First-principles data

## WO₂Cl₂* → WOCl₂* + O* on I-precovered, Si-terminated tetragonal WSi₂(112) (5.6 I/nm²), 1.24 nm² surface supercell
r2SCAN+rVV10//rev-vdW-DF2 results
remark: the same calculation in rev-vdW-DF2 missed its lab check on clean surfaces' barriers; the surface itself rearranges; counts from the reactant's rearranged layer; the top may be too high, as its layer is in a higher form than the reactant's; may include a further rebuilding of the surface
TS energy vs. gas-phase reactant: -0.89 eV
difference in gas-referenced transition-state energy between the covered and clean surfaces (covered − clean): 1.27 eV

## *CH₃OH → *CH₂OH + *H on CH₂CHCH₂*-precovered Rh(211), 2.8 CH₂CHCH₂* nm⁻², 1.07 nm² surface supercell
rev-vdW-DF2 results
remark: this method missed its lab check on clean surfaces' barriers; any barrier to entering the layer is left out
TS energy vs. gas-phase reactant: 0.10 eV